Calculated properties

Formula; Space group; Method; Color coordinate L*; Redness (a*); CIE 1976 b* coordinate; Chroma in the CIE L*a*b* colour space
hexagonal Sc3PdPtIn3; #174; r2SCAN; 79; 1; 8; 8
rhombohedral Sr4MgZn2; #166; r2SCAN; 76; 2; -2; 2
cubic GdRh3B; #221; r2SCAN; 79; 3; -4; 5
trigonal Hf3TaC2As2; #156; r2SCAN; 73; 3; 8; 8
tetragonal ThZnGe2; #139; r2SCAN; 77; -1; -5; 6
La4Mg3Al; R-3m; r2SCAN; 82; -1; 1; 1
hexagonal WRhP2; #194; r2SCAN; 75; 1; -3; 3
Ni2IrZnB; P4/mmm; r2SCAN; 80; 0.00; 7; 7
tetragonal La3ZnIn2; #123; r2SCAN; 83; -6; 4; 7
tetragonal CrMn2CoN; #123; r2SCAN; 76; -4; 6; 7
rhombohedral LaY2Ir7Cu2; #166; r2SCAN; 83; 2; 5; 6
orthorhombic YRh6Zn5; #71; r2SCAN; 77; 1; 2; 3
orthorhombic WIr2; #63; r2SCAN; 80; 0.00; -1; 1
orthorhombic Rh6Zn5As; #71; r2SCAN; 78; -2; 1; 2
SrPdSn2Ge; I4mm; r2SCAN; 80; -1; -3; 3
rhombohedral Sr2Pd15Bi2; #166; r2SCAN; 82; 0.00; 3; 3